r2SCAN meta-GGA run on Sn3Pb3S2Se4 (space group C2), +0.5% biaxial strain in the (010) plane finished: lowest zone-center optical phonon frequency (negative if imaginary) = -45.72 cm^-1
HSE06 hybrid DFT run on ScGd₃C (space group No. 221) finished: bulk modulus K = 66 GPa
r2SCAN meta-GGA run on Tl3BiTe4 (space group I4/mmm) finished: average volume per atom = 33.7 Å³ per atom
DFT (PBEsol) run on LuMoO4I (space group C2/m) finished: lowest zone-center optical phonon frequency (negative if imaginary) = 31.01 cm^-1